Relaxed structures from a DFT study of an Al vacancy near the interface of Al2O3 on Al0.25Ga0.75N(0001)

They can include metastable forms and reference structures, such as a clean host or a free molecule. Learned potentials proposed many of the starting structures, and made any amorphous part.

A periodic cell (Al70Ga56H4N75O79, charge -3), relaxed in r2SCAN:
284
Lattice="11.4785 0 0 -0.4415 11.47 0 -0.3357 -0.4538 23.5157" pbc="T T T"
N 5.575 3.185 0.007
N 7.843 5.503 0.045
N 0.799 10.099 0.037
N 8.72 2.405 0.126
N 2.528 4.006 0.104
N 10.948 4.806 0.09
N 0.354 1.691 0.166
N 4.712 6.298 0.186
N 6.921 8.601 0.168
N 3.955 9.336 0.241
N 6.534 0.17 0.289
N 1.739 7.093 0.251
N 10.042 7.854 0.297
N 9.113 10.928 0.302
Al 5.174 1.465 0.72
Ga 2.176 2.185 0.721
Ga 10.476 3.014 0.739
Ga 7.347 3.728 0.684
Ga 4.32 4.471 0.762
Ga 1.22 5.267 0.793
Ga 9.572 6.013 0.803
Ga 6.54 6.771 0.782
Al 3.487 7.581 0.84
Ga 0.354 8.36 0.843
Ga 2.565 10.629 0.752
Ga 10.955 11.351 0.797
Al 8.281 0.725 0.864
Ga 8.671 9.099 0.892
Al 5.668 9.845 0.858
N 5.17 1.403 2.647
N 8.231 0.688 2.725
N 2.151 2.176 2.673
N 10.51 2.98 2.673
N 7.388 3.738 2.662
N 4.315 4.498 2.704
N 1.237 5.319 2.725
N 9.604 6.028 2.74
N 6.52 6.806 2.724
N 3.395 7.566 2.716
N 5.659 9.9 2.732
N 2.551 10.674 2.692
N 10.945 11.381 2.722
N 0.39 8.313 2.769
N 8.722 9.097 2.794
Al 6.501 0.193 3.342
Al 3.439 0.939 3.334
Ga 8.728 2.48 3.343
Ga 5.633 3.201 3.33
Ga 2.541 3.985 3.34
Ga 0.36 1.708 3.369
Ga 10.948 4.758 3.371
Ga 7.831 5.507 3.368
Ga 4.748 6.289 3.36
Al 1.677 7.054 3.377
Ga 10.067 7.818 3.394
Ga 6.954 8.589 3.413
Ga 3.865 9.373 3.352
Ga 0.804 10.126 3.396
Ga 9.16 10.904 3.395
N 6.517 0.184 5.227
N 3.41 0.889 5.217
N 0.305 1.74 5.29
N 8.764 2.48 5.265
N 5.636 3.222 5.271
N 2.538 3.998 5.258
N 10.93 4.733 5.295
N 7.811 5.549 5.307
N 4.795 6.322 5.301
N 1.663 7.048 5.261
N 10.033 7.855 5.328
N 6.99 8.567 5.348
N 3.843 9.388 5.289
N 0.837 10.131 5.308
N 9.158 10.851 5.313
Ga 8.292 0.694 5.929
Ga 5.16 1.431 5.915
Ga 7.42 3.727 5.939
Ga 4.3 4.506 5.905
Ga 9.616 6.03 5.942
Al 6.531 6.811 5.917
Ga 3.422 7.586 5.923
Ga 5.633 9.879 5.92
Al 2.546 10.644 5.922
Ga -0.084 -0.055 6.013
Ga 2.085 2.198 5.994
Al 10.491 2.977 5.971
Ga 1.217 5.256 5.952
Ga 0.351 8.352 5.956
Al 8.74 9.112 5.95
N 10.297 3.098 7.75
N 2.294 2.297 7.832
N 4.276 4.546 7.836
N 6.53 6.817 7.798
N 8.719 9.107 7.834
N 2.577 10.598 7.812
N -0.532 11.235 7.849
N 8.289 0.718 7.876
N 5.2 1.428 7.851
N 7.381 3.712 7.881
N 1.252 5.228 7.915
N 9.61 6.067 7.87
N 3.432 7.629 7.873
N 0.368 8.288 7.893
N 5.581 9.873 7.862
Al 8.766 2.474 8.45
Ga 5.591 3.236 8.429
Ga 4.762 6.313 8.416
Ga 6.962 8.623 8.438
Ga 6.527 0.196 8.492
Ga 3.369 0.94 8.474
Al 2.567 3.954 8.46
Ga 10.891 4.683 8.479
Ga 7.848 5.521 8.451
Ga 1.672 7.031 8.506
Ga 10.055 7.831 8.492
Al 3.847 9.388 8.466
Ga 0.785 10.129 8.521
Ga 9.246 10.935 8.495
N 4.755 6.281 10.345
N 8.756 2.468 10.357
N 5.591 3.276 10.385
N 2.638 3.981 10.395
N 7.803 5.544 10.415
N 6.923 8.694 10.383
N 3.848 9.409 10.372
N 6.461 0.197 10.46
N 3.383 0.881 10.468
N 10.857 4.7 10.478
N 1.679 7.012 10.501
N 10.052 7.773 10.457
N 0.847 10.044 10.51
N 9.203 10.891 10.456
N 0.282 1.667 10.877
Ga 7.402 3.716 10.9
Ga 1.207 5.172 10.892
Ga 6.493 6.865 10.944
Ga 5.123 1.508 10.999
Ga 2.039 2.191 10.971
Al 10.462 2.908 11.034
Al 4.356 4.557 10.977
Ga 3.474 7.595 10.965
Ga 8.742 9.126 10.971
Al 5.585 9.911 10.982
Ga 8.283 0.688 11.06
Ga 9.541 6.01 11.143
Ga 0.335 8.272 11.123
Al 2.539 10.61 11.091
Ga -0.057 -0.141 11.176
H 8.242 0.696 12.601
O 6.551 7.334 12.73
O 5.314 9.9 12.733
O 7.356 3.436 12.767
O 4.714 4.76 12.756
O 1.094 4.954 12.751
O 3.829 7.472 12.79
O 9.021 8.981 12.818
O 4.819 2.001 12.867
O 10.372 3.049 12.912
O 2.585 10.795 12.906
O 1.981 2.421 13.03
O 8.98 6.142 13.01
O -0.253 10.675 13.019
O 0.21 7.88 13.054
Al 8.11 7.667 13.526
Al 0.574 3.411 13.585
Al 5.722 3.408 13.611
Al 5.276 8.29 13.68
Al 8.776 2.91 13.763
Al 3.958 6.024 13.803
Al 0.812 6.367 13.767
Al 4.157 10.748 13.833
Al 10.539 9.195 13.899
Al 3.405 2.142 13.976
Al 1.14 11.143 14.153
O 8.713 1.322 14.632
O -0.399 5.572 14.722
O 2.376 6.157 14.675
O 5.585 0.374 14.828
Al 9.306 5.762 14.778
O 6.926 8.571 14.758
O 4.189 3.53 14.857
O 5.07 6.771 14.925
O 4.206 9.305 14.865
O 3.158 0.674 15.004
O 0.464 0.834 15.028
O 9.503 7.66 15.011
O 6.716 2.926 15.095
O 9.047 4.005 15.092
O 9.485 10.21 15.114
Al 10.19 0.461 15.219
O 0.801 9.684 15.162
Al 7.069 1.1 15.425
O 0.76 3.391 15.364
O 7.5 5.865 15.549
Al 8.009 9.542 15.815
Al 6.478 7.248 15.999
Al 7.515 4.153 16.196
Al 4.531 0.745 16.347
Al -0.166 4.758 16.322
Al 2.32 6.314 16.445
O 7.286 11.016 16.4
Al 0.547 1.951 16.525
Al 3.999 9.016 16.548
Al 4.379 3.859 16.588
O 10.324 1.265 16.769
O 2.49 8.07 16.766
Al 0.993 9.132 16.788
O 9.709 5.736 16.89
Al 9.601 7.508 16.916
O 6.162 1.342 17.039
O 0.761 6.032 17.046
O 7.95 8.211 17.011
O 3.83 2.266 17.135
O 5.287 7.947 17.221
O 5.947 4.418 17.252
O 3.3 5.112 17.295
O 10.813 8.766 17.309
O 3.958 10.651 17.297
O -0.23 3.406 17.544
O 8.493 3.697 17.686
Al 7.177 0.285 17.917
Al 9.624 2.379 17.936
O 1.506 1.332 17.974
O 1.586 9.821 18.368
O 8.495 1.108 18.641
Al 9.072 5.251 18.572
Al 3.272 2.242 18.807
O 9.721 7.177 18.922
Al 5.065 7.584 18.94
Al 10.269 9.18 18.996
Al 1.518 -0.072 19.087
Al 5.892 4.55 19.068
O 5.907 10.709 19.078
O 2.101 3.596 19.193
Al 2.931 5.22 19.234
O 8.681 10.03 19.199
Al 4.088 10.578 19.202
O -0.63 10.91 19.177
Al 0.274 3.371 19.317
O 4.652 5.924 19.311
O 3.753 8.74 19.267
O 1.719 6.574 19.404
Al 9.851 0.385 19.549
O 3.401 0.534 19.456
O 10.567 2.056 19.476
O 4.783 3.197 19.53
O 10.64 4.854 19.496
Al 1.962 8.377 19.529
O 7.528 5.137 19.579
Al -0.16 6.581 19.673
Al 7.11 9.595 19.699
O 6.5 8.004 19.791
O 0.149 8.439 19.953
O 1.582 -0.329 21.006
O 6.711 2.003 21.191
O 0.545 3.532 21.2
O 3.05 5.027 21.165
O 3.991 10.544 21.179
O 9.285 0.528 21.271
O 2.063 8.613 21.345
O 3.394 2.205 21.41
Al 5.221 2.854 21.426
O 5.792 4.682 21.404
O 10.832 6.297 21.444
Al 3.18 0.382 21.547
O 8.932 3.771 21.452
Al 7.589 5.052 21.521
O 7.227 9.677 21.472
O 8.019 6.848 21.59
O 4.823 7.563 21.58
O 10.013 9.202 21.58
Al 0.479 9.527 21.617
Al 10.592 4.474 21.698
Al 6.625 7.994 21.75
Al 8.328 2.042 21.755
Al 2.233 3.556 21.75
Al 4.465 5.816 21.842
Al 3.683 8.936 21.902
Al 9.634 7.463 21.99
Al 8.739 10.397 22.008
H 0.016 1.214 22.661
H 1.368 6.665 22.747
H 6.22 -0.306 22.78
N 3.157 0.438 23.511

A periodic cell (Al70Ga56H4N75O79, charge -2, net moment 1 μB), relaxed in r2SCAN:
284
Lattice="11.4785 0 0 -0.4415 11.47 0 -0.3357 -0.4538 23.5157" pbc="T T T"
N 3.494 0.891 0.009
N 5.577 3.183 0.023
N 8.721 2.404 0.139
N 2.53 4.005 0.116
N 10.95 4.805 0.101
N 7.844 5.502 0.059
N 0.801 10.097 0.053
N 0.356 1.69 0.181
N 4.714 6.297 0.199
N 6.923 8.599 0.182
N 6.536 0.168 0.303
N 1.74 7.091 0.266
N 10.044 7.853 0.313
N 3.955 9.334 0.254
N 9.115 10.926 0.318
Al 5.176 1.464 0.728
Ga 2.18 2.184 0.725
Ga 10.476 3.014 0.744
Ga 7.348 3.726 0.69
Ga 4.323 4.47 0.769
Ga 1.221 5.264 0.799
Ga 9.572 6.01 0.809
Ga 6.541 6.769 0.789
Al 3.489 7.579 0.849
Ga 2.568 10.628 0.759
Ga 10.957 11.349 0.805
Al 8.282 0.724 0.873
Ga 0.356 8.358 0.851
Ga 8.671 9.097 0.901
Al 5.669 9.843 0.866
N 8.234 0.686 2.74
N 5.173 1.401 2.659
N 2.154 2.175 2.684
N 10.512 2.98 2.685
N 7.39 3.736 2.674
N 4.317 4.497 2.715
N 1.239 5.317 2.738
N 6.522 6.805 2.736
N 3.397 7.565 2.729
N 5.661 9.898 2.745
N 2.553 10.672 2.707
N 10.948 11.38 2.739
N 9.606 6.025 2.752
N 0.392 8.312 2.784
N 8.724 9.096 2.809
Al 6.501 0.192 3.347
Al 3.443 0.938 3.339
Ga 8.729 2.481 3.347
Ga 5.635 3.2 3.334
Ga 2.545 3.986 3.344
Ga 0.365 1.714 3.361
Ga 10.95 4.758 3.376
Ga 7.832 5.505 3.372
Ga 4.75 6.287 3.365
Al 1.681 7.051 3.382
Ga 10.068 7.813 3.396
Ga 6.953 8.586 3.417
Ga 3.868 9.37 3.358
Ga 0.809 10.122 3.394
Ga 9.158 10.901 3.391
N 6.522 0.182 5.237
N 3.413 0.888 5.228
N 0.311 1.744 5.299
N 8.766 2.478 5.276
N 5.638 3.221 5.28
N 2.541 3.997 5.268
N 10.931 4.729 5.306
N 7.813 5.548 5.316
N 4.798 6.322 5.312
N 1.665 7.048 5.272
N 10.036 7.851 5.338
N 3.842 9.388 5.3
N 0.832 10.134 5.326
N 9.168 10.85 5.328
N 6.994 8.567 5.359
Ga -0.083 -0.042 5.928
Ga 8.288 0.697 5.931
Ga 5.166 1.432 5.918
Ga 7.418 3.728 5.942
Ga 4.304 4.506 5.91
Ga 9.615 6.025 5.945
Al 6.533 6.809 5.923
Ga 3.427 7.583 5.93
Al 8.741 9.103 5.945
Ga 5.635 9.877 5.924
Al 2.553 10.644 5.928
Ga 2.103 2.202 5.993
Al 10.488 2.979 5.973
Ga 1.218 5.253 5.957
Ga 0.352 8.341 5.95
N 2.266 2.276 7.843
N 10.312 3.064 7.763
N 4.273 4.537 7.843
N 6.537 6.819 7.806
N 8.746 9.115 7.839
N 2.582 10.6 7.825
N 10.924 11.158 7.825
N 8.286 0.717 7.885
N 5.199 1.431 7.857
N 7.388 3.71 7.887
N 1.249 5.231 7.923
N 9.616 6.053 7.877
N 3.432 7.629 7.88
N 0.359 8.313 7.898
N 5.59 9.874 7.869
Ga 5.596 3.238 8.441
Ga 4.763 6.307 8.425
Ga 6.964 8.62 8.45
Ga 6.516 0.198 8.508
Ga 3.382 0.948 8.494
Al 8.761 2.475 8.465
Al 2.562 3.945 8.471
Ga 10.896 4.668 8.494
Ga 7.849 5.519 8.465
Ga 1.677 7.031 8.517
Ga 10.058 7.809 8.516
Al 3.861 9.382 8.479
Ga 9.168 10.92 8.539
Ga 0.854 10.088 8.573
N 8.758 2.461 10.367
N 5.594 3.272 10.393
N 2.639 3.972 10.401
N 7.807 5.539 10.425
N 4.759 6.277 10.351
N 6.931 8.692 10.389
N 3.853 9.406 10.38
N 6.463 0.195 10.472
N 3.385 0.878 10.48
N 10.862 4.688 10.486
N 1.682 7.011 10.503
N 10.058 7.764 10.469
N 0.853 10.039 10.527
N 9.206 10.883 10.47
N 0.281 1.644 10.837
Ga 7.404 3.712 10.916
Ga 1.213 5.168 10.902
Ga 5.124 1.509 11.02
Ga 2.039 2.186 10.998
Al 10.467 2.895 11.046
Al 4.359 4.552 10.989
Ga 6.496 6.859 10.96
Ga 3.48 7.59 10.979
Ga 8.745 9.112 10.999
Al 5.59 9.907 10.998
Ga 8.28 0.688 11.083
Al 2.552 10.607 11.114
Ga -0.056 -0.151 11.218
Ga 9.544 5.998 11.166
Ga 0.338 8.258 11.152
H 8.261 0.675 12.62
O 6.563 7.338 12.737
O 5.317 9.9 12.744
O 7.356 3.418 12.775
O 4.723 4.758 12.763
O 1.11 4.956 12.754
O 3.838 7.47 12.797
O 9.034 8.972 12.834
O 4.808 2.001 12.874
O 10.382 3.035 12.916
O 2.587 10.786 12.919
O 1.965 2.417 13.032
O 8.986 6.133 13.021
O -0.248 10.666 13.029
O 0.22 7.871 13.063
Al 8.12 7.66 13.548
Al 0.572 3.431 13.611
Al 5.72 3.402 13.626
Al 5.286 8.288 13.697
Al 8.78 2.901 13.774
Al 3.967 6.021 13.815
Al 0.823 6.361 13.783
Al 10.55 9.184 13.937
Al 4.159 10.746 13.85
Al 3.392 2.142 13.989
Al 1.143 11.137 14.177
O 8.711 1.314 14.639
O -0.389 5.531 14.711
O 2.386 6.155 14.684
O 5.583 0.379 14.839
Al 9.317 5.75 14.796
O 6.936 8.568 14.768
O 4.183 3.53 14.863
O 5.08 6.77 14.932
O 4.215 9.303 14.878
O 3.152 0.668 15.01
O 0.462 0.822 15.046
O 9.53 7.65 15.016
O 6.713 2.925 15.105
O 9.048 3.994 15.098
O 9.482 10.206 15.129
Al 10.186 0.457 15.242
O 0.784 9.665 15.164
Al 7.068 1.1 15.441
O 0.782 3.381 15.382
O 7.509 5.864 15.55
Al 8.006 9.545 15.835
Al 6.487 7.244 16.014
Al 7.515 4.152 16.205
Al -0.154 4.755 16.335
Al 4.532 0.746 16.362
O 7.284 11.018 16.416
Al 0.55 1.946 16.543
Al 2.33 6.32 16.454
Al 4.377 3.859 16.597
Al 4.007 9.018 16.563
O 10.323 1.27 16.784
O 2.498 8.075 16.77
Al 0.993 9.124 16.798
O 9.717 5.729 16.887
Al 9.611 7.502 16.93
O 0.76 6.054 17.03
O 7.958 8.201 17.015
O 6.162 1.345 17.052
O 3.828 2.265 17.142
O 5.294 7.945 17.232
O 5.947 4.422 17.255
O 3.298 5.111 17.306
O 10.813 8.77 17.32
O 3.96 10.653 17.309
O -0.223 3.408 17.557
O 8.493 3.699 17.694
Al 7.175 0.29 17.935
O 1.51 1.33 17.988
Al 9.623 2.382 17.952
O 1.585 9.818 18.378
Al 9.075 5.253 18.581
O 8.496 1.11 18.657
Al 3.271 2.24 18.815
O 9.723 7.166 18.922
Al 5.068 7.583 18.952
Al 10.271 9.186 19.004
Al 1.521 -0.075 19.1
Al 5.893 4.55 19.073
O 5.908 10.71 19.093
O 2.104 3.594 19.208
Al 2.932 5.22 19.246
O 8.683 10.029 19.214
Al 4.09 10.577 19.216
O -0.628 10.913 19.189
Al 0.277 3.369 19.332
O 4.654 5.923 19.323
O 3.753 8.739 19.278
O 1.716 6.572 19.407
O 3.402 0.532 19.47
O 10.568 2.057 19.489
O 4.785 3.196 19.537
O 10.641 4.851 19.51
Al 1.962 8.374 19.54
Al 9.852 0.387 19.563
O 7.528 5.136 19.588
Al -0.161 6.58 19.687
Al 7.11 9.598 19.715
O 6.502 8.006 19.805
O 0.145 8.438 19.964
O 1.583 -0.333 21.02
O 6.711 1.997 21.206
O 0.546 3.529 21.215
O 3.049 5.03 21.178
O 3.992 10.542 21.193
O 9.289 0.528 21.287
O 3.398 2.204 21.424
Al 5.222 2.853 21.429
O 5.793 4.679 21.418
O 2.061 8.607 21.357
O 8.931 3.769 21.465
Al 7.589 5.051 21.527
O 10.832 6.296 21.458
O 7.229 9.677 21.489
Al 3.182 0.381 21.554
O 8.021 6.847 21.604
O 4.825 7.562 21.595
O 10.016 9.201 21.599
Al 0.479 9.525 21.628
Al 10.592 4.473 21.705
Al 8.329 2.04 21.764
Al 2.235 3.555 21.758
Al 6.626 7.994 21.759
Al 4.468 5.815 21.851
Al 3.682 8.932 21.911
Al 9.634 7.462 22.004
Al 8.742 10.396 22.02
H 0.018 1.211 22.675
H 6.222 -0.307 22.794
H 1.37 6.664 22.761

A periodic cell (Al70Ga56H4N75O79, charge +1), relaxed in r2SCAN:
284
Lattice="11.4785 0 0 -0.4415 11.47 0 -0.3357 -0.4538 23.5157" pbc="T T T"
N 5.577 3.181 0.029
N 8.715 2.402 0.138
N 2.533 4.014 0.103
N 10.944 4.806 0.1
N 7.842 5.5 0.071
N 0.802 10.09 0.052
N 0.355 1.688 0.176
N 4.714 6.297 0.197
N 6.921 8.595 0.186
N 6.532 0.162 0.301
N 1.734 7.088 0.276
N 10.04 7.848 0.33
N 3.948 9.33 0.251
N 9.109 10.922 0.32
Al 5.175 1.461 0.705
Ga 2.196 2.188 0.671
Ga 10.467 3.017 0.71
Ga 7.343 3.723 0.67
Ga 4.325 4.471 0.748
Ga 2.565 10.626 0.738
Ga 1.217 5.259 0.781
Ga 9.569 6.005 0.8
Ga 6.537 6.767 0.774
Al 3.487 7.576 0.836
Ga 0.354 8.357 0.843
Al 5.663 9.836 0.849
Ga 10.954 11.337 0.769
Al 8.275 0.72 0.853
Ga 8.664 9.094 0.89
N 5.173 1.397 2.65
N 2.185 2.184 2.636
N 8.226 0.682 2.738
N 10.504 2.979 2.675
N 7.392 3.731 2.681
N 4.324 4.499 2.711
N 1.231 5.311 2.746
N 6.524 6.803 2.737
N 3.393 7.559 2.729
N 5.653 9.889 2.739
N 2.545 10.669 2.708
N 10.944 11.372 2.72
N 9.61 6.019 2.769
N 0.39 8.315 2.798
N 8.722 9.096 2.817
Ga 0.405 1.717 3.224
Al 6.485 0.183 3.316
Al 3.447 0.936 3.305
Ga 8.719 2.471 3.306
Ga 5.631 3.193 3.307
Ga 2.557 3.986 3.308
Ga 10.949 4.75 3.347
Ga 7.826 5.503 3.347
Ga 4.753 6.286 3.343
Ga 3.861 9.365 3.332
Al 1.68 7.048 3.362
Ga 10.066 7.813 3.372
Ga 6.946 8.583 3.397
Ga 0.806 10.125 3.368
Ga 9.152 10.903 3.35
N 0.396 1.761 5.141
N 6.488 0.167 5.215
N 3.412 0.885 5.211
N 8.773 2.453 5.291
N 5.646 3.211 5.275
N 2.559 4.008 5.251
N 7.817 5.54 5.314
N 4.804 6.324 5.307
N 1.652 7.046 5.272
N 10.034 7.84 5.341
N 3.819 9.384 5.292
N 9.164 10.863 5.331
N 10.922 4.681 5.361
N 6.996 8.57 5.358
N 0.798 10.156 5.363
Al 10.546 2.885 5.737
Ga -0.081 0.029 5.769
Ga 8.218 0.662 5.903
Ga 5.153 1.427 5.898
Ga 2.141 2.214 5.94
Ga 7.415 3.726 5.901
Ga 4.322 4.512 5.885
Ga 1.234 5.246 5.912
Ga 9.605 6.02 5.9
Al 6.537 6.809 5.904
Ga 3.431 7.576 5.899
Ga 0.342 8.34 5.92
Al 8.74 9.104 5.913
Ga 5.617 9.86 5.895
Al 2.547 10.649 5.904
N 10.363 1.985 7.534
N 10.746 0.792 7.575
N 5.129 1.432 7.845
N 2.181 2.282 7.81
N 4.292 4.523 7.829
N 6.564 6.808 7.798
N 8.776 9.151 7.821
N 5.568 9.836 7.846
N 2.566 10.6 7.822
N 8.089 0.643 7.875
N 7.475 3.678 7.863
N 1.262 5.229 7.906
N 9.616 6.03 7.859
N 3.439 7.615 7.863
N 0.346 8.312 7.89
Ga 5.606 3.216 8.428
Ga 4.783 6.294 8.42
Ga 6.961 8.616 8.445
Ga 6.375 0.153 8.527
Ga 3.318 0.984 8.507
Al 8.603 2.313 8.506
Al 2.585 3.917 8.469
Ga 7.836 5.502 8.485
Ga 1.733 7.029 8.522
Ga 10.036 7.853 8.532
Al 3.885 9.354 8.475
Ga 9.03 10.946 8.553
Ga 11.009 5.06 8.651
Ga 1.073 9.862 8.689
N 8.777 2.438 10.345
N 4.769 6.27 10.338
N 5.611 3.257 10.366
N 2.662 3.952 10.389
N 7.814 5.521 10.426
N 6.935 8.689 10.376
N 3.843 9.398 10.369
N 9.211 10.866 10.448
N 6.437 0.186 10.483
N 3.362 0.878 10.479
N 10.883 4.676 10.487
N 1.688 7.006 10.488
N 10.059 7.74 10.466
N 0.853 10.016 10.542
N 0.277 1.629 10.768
Ga 7.403 3.697 10.928
Ga 1.286 5.158 10.94
Ga 5.103 1.509 11.042
Al 4.385 4.541 10.988
Ga 6.497 6.853 10.977
Ga 3.499 7.581 10.996
Ga 8.739 9.097 11.024
Al 5.585 9.893 11.017
Ga 8.257 0.656 11.098
Ga 2.028 2.183 11.055
Al 10.474 2.864 11.079
Al 2.57 10.612 11.145
Ga -0.067 -0.146 11.244
Ga 9.515 6 11.226
Ga 0.328 8.222 11.203
H 8.303 0.626 12.625
O 4.752 4.757 12.746
O 1.132 4.976 12.747
O 6.588 7.346 12.734
O 5.311 9.894 12.747
O 7.35 3.368 12.755
O 3.857 7.457 12.794
O 9.057 8.945 12.832
O 4.764 2.015 12.862
O 10.37 3.041 12.904
O 2.584 10.768 12.924
O 1.923 2.446 13.029
O 8.99 6.105 13.03
O -0.24 10.65 13.008
O 0.231 7.846 13.067
Al 5.707 3.388 13.637
Al 8.138 7.646 13.586
Al 0.534 3.499 13.667
Al 5.302 8.285 13.721
Al 8.76 2.882 13.793
Al 3.992 6.007 13.822
Al 0.839 6.355 13.821
Al 4.155 10.742 13.869
Al 3.351 2.159 14.005
Al 10.563 9.172 13.985
Al 1.135 11.132 14.197
O 8.7 1.286 14.62
O -0.375 5.402 14.648
O 2.41 6.147 14.677
O 5.57 0.395 14.832
Al 9.334 5.718 14.832
O 6.953 8.565 14.77
O 4.175 3.547 14.851
O 5.103 6.767 14.926
O 4.229 9.299 14.885
O 3.132 0.662 14.996
O 9.585 7.62 15.001
O 0.445 0.801 15.053
O 6.718 2.919 15.088
O 9.04 3.967 15.104
O 0.749 9.633 15.142
O 9.468 10.196 15.129
Al 10.17 0.447 15.265
Al 7.062 1.09 15.45
O 0.836 3.359 15.412
O 7.524 5.861 15.529
Al 7.996 9.551 15.861
Al 6.504 7.235 16.028
Al 7.506 4.147 16.207
Al -0.125 4.744 16.348
Al 4.529 0.753 16.37
Al 2.352 6.341 16.449
O 7.277 11.026 16.428
Al 0.552 1.933 16.561
Al 4.361 3.867 16.597
Al 4.022 9.027 16.578
O 10.313 1.285 16.787
O 9.735 5.711 16.85
O 2.512 8.091 16.754
Al 0.99 9.109 16.793
O 0.743 6.125 16.929
Al 9.636 7.488 16.937
O 6.158 1.357 17.049
O 7.976 8.179 17
O 3.816 2.269 17.127
O 5.938 4.432 17.236
O 5.306 7.943 17.232
O 3.278 5.111 17.307
O 10.805 8.783 17.314
O 3.961 10.663 17.31
O -0.213 3.415 17.567
O 8.488 3.709 17.694
Al 7.164 0.306 17.95
O 1.517 1.328 17.994
Al 9.615 2.391 17.964
O 1.578 9.812 18.369
Al 9.076 5.256 18.578
O 8.49 1.119 18.666
Al 3.261 2.236 18.806
O 9.725 7.136 18.892
Al 5.071 7.582 18.954
Al 10.275 9.209 18.993
Al 1.521 -0.081 19.102
Al 5.89 4.551 19.059
O 5.904 10.714 19.096
O 2.104 3.593 19.223
Al 2.927 5.223 19.249
O 8.682 10.028 19.219
Al 4.09 10.575 19.221
O -0.63 10.924 19.185
Al 0.277 3.365 19.344
O 4.651 5.922 19.319
O 3.75 8.735 19.27
O 1.694 6.568 19.373
O 3.401 0.532 19.475
O 10.563 2.061 19.493
O 4.784 3.196 19.523
O 10.638 4.847 19.522
Al 1.955 8.37 19.529
Al 9.85 0.393 19.567
O 7.523 5.138 19.583
Al -0.171 6.583 19.698
Al 7.106 9.604 19.72
O 6.505 8.008 19.806
O 0.13 8.439 19.961
O 1.583 -0.343 21.018
O 6.701 1.984 21.208
O 0.54 3.524 21.224
O 3.04 5.046 21.174
O 3.991 10.533 21.19
O 9.29 0.528 21.294
O 3.402 2.207 21.427
Al 5.218 2.85 21.403
O 5.79 4.673 21.423
O 2.054 8.589 21.351
Al 3.186 0.379 21.531
O 8.922 3.768 21.469
Al 7.584 5.049 21.51
O 10.828 6.3 21.466
O 7.222 9.678 21.495
O 8.019 6.842 21.613
O 4.826 7.561 21.596
O 10.015 9.197 21.616
Al 0.476 9.516 21.615
Al 8.322 2.036 21.75
Al 2.236 3.561 21.735
Al 10.584 4.474 21.687
Al 6.624 7.992 21.749
Al 4.467 5.815 21.841
Al 3.675 8.925 21.898
Al 9.628 7.462 22.012
Al 8.738 10.393 22.014
H 0.006 1.212 22.669
H 6.22 -0.316 22.79
H 1.362 6.662 22.77
N 3.161 0.429 23.511
